1. Nb2MoCo [Fm-3m]: DFT (PBEsol) cell length a 6.239 Å
2. Au2 La3 Si4 [C2/m], (001) surface, 8.3 Å film: DFT (r2SCAN) surface energy per unit area 1.14 J/m^2
3. Co2 Ge1 Mn1 [P4/mmm]: DFT (r2SCAN) cell length a 3.954 Å, lattice constant c 2.966 Å
4. Au3 In4 Sb2 [Immm], (010) surface, 4.7 Å film: mBEEF workfunction 4.67 eV
5. ordered Hf0.4Zr0.6C [C2/m], (100) surface, 14.2 Å film: DFT (r2SCAN) DOS within ~0.2 eV of EF 0.348 states/eV per atom
6. Ge1 Se2 Sn2 Te2 [C2/m]: DFT (r2SCAN) longitudinal wave speed cL in a polycrystal 3.374 km/s, aggregate shear-wave velocity VS 1.670 km/s, Debye temperature from elastic constants 183.1 K
7. Br4 Cs2 I2 Tc1 [I4/mmm]: PET-OMAD-S (machine-learned potential) compression modulus 14 GPa
8. wolframite InNbO4, Re_Nb center, 1 in 4: r2SCAN+D3(BJ)-ATM energy of substitution 5.13 eV
9. Au1 Sn1 [Pnma], (001) surface, 5.6 Å film: DFT (PBEsol) surface energy per unit area 0.60 J/m^2
10. Ag1 S2 Sb1 [P4mm], (100) surface, 8.2 Å film: rMS-RPBEl surface energy per unit area 0.07 J/m^2
11. Ti4AlSb [C2/m], (110) surface, 6.8 Å film: DFT (PBEsol) DOS within ~0.2 eV of EF 1.239 states/eV per atom
12. Au1 La1 S1 Sr1 Te2 [Cmcm], (010) surface, 14.4 Å film: DFT (PBEsol) VBM depth below vacuum 3.54 eV
13. Mn1 Ru1 Sc1 Si2 [I-4m2]: DFT (r2SCAN) aggregate shear-wave velocity VS 3.721 km/s, Debye temperature from elastic constants 497.3 K
14. MnP-type WP [Pnma], (010) surface, 4.8 Å film: DFT (PBEsol) surface energy per unit area 2.29 J/m^2
15. Sm3InN [Pm-3m]: DFT (r2SCAN) DOS within ~0.4 eV of EF 1.986 states/eV per atom, spin polarisation near the Fermi level 68.62 %, maximum spin magnetic moment on a single atom 5.362 μ_B
16. Al1 Ga1 Li1 Ti1 [Pmm2]: r2SCAN+SOC DOS within ~0.4 eV of EF 0.360 states/eV per atom
17. Co4 Ga3 Zn1 [R-3m]: DFT (r2SCAN) ΔEf -0.14 eV atom⁻¹
18. La4 Pd1 Zn1 [P4/mcc], (101) surface, 7.0 Å film: PET-OMAD-S (machine-learned potential) surface energy per unit area 0.63 J/m^2
19. Al3 Mo2 Zn9 [P-3m1]: DFT (PBEsol) DOS within ~0.4 eV of EF 0.273 states/eV per atom
20. Ag1 Au1 Ca6 [I4/mmm]: hybrid DFT (HSE06) computed VBM–CBM gap 0.00 eV
21. Ca2 Ga4 Ge4 La1 Y1 [C2/m]: MACE-MPA-0 (machine-learned potential) ΔEf -0.61 eV atom⁻¹
22. Pb1 Sr1 Te2 [P-31m]: hybrid DFT (HSE06) mean atomic volume 36.7 Å³/atom
23. O8 Ti2 V1 W1 [Cmmm]: hybrid DFT (HSE06) (remark: not the ground state) net magnetization 0.25 μB/atom
24. InSb2Se [P-1]: hybrid DFT (HSE06) computed minimum direct band gap 1.231 eV
25. ScRu4Sn3 [I4/mmm], (100) surface, 11.2 Å film: DFT (r2SCAN) mean NN distance 2.689 Å, vertical distance between the film's topmost and bottommost nuclei 9.435 Å, minimum nearest-neighbour distance 2.599 Å
26. NbPtS3Se [Pm], neutral Pt vacancy, 24-atom cell: r2SCAN+D3(BJ) mean outward relaxation of the nearest neighbours around the defect 0.002 Å, maximum change in position of a host atom 0.683 Å
27. ordered Hg0.6Zn0.4Te [C2]: optB88-vdW ΔEf -0.23 eV atom⁻¹
28. C15b MgYNi4: r2SCAN+rVV10 DOS within ~0.4 eV of EF 0.789 states/eV per atom
29. Bi2 O2 Te1 [I4/mmm], Sb_Bi center, 10% Sb: DFT (PBEsol) computed HOMO-LUMO energy gap ΔEHL 0.000 eV
30. Ag1 In3 La2 [P3m1]: PET-OMAD-S (machine-learned potential) compression modulus 56 GPa
31. Ba5Mg [P4/mmm], (110) surface, 6.1 Å film: hybrid DFT (HSE06) (remark: doubtful) DOS within ~0.2 eV of EF 1.032 states/eV per atom
32. Ca2 Cu1 O3 [Immm], Zr_Cu center, 20% Zr: TASK DOS within ~0.4 eV of EF 0.241 states/eV per atom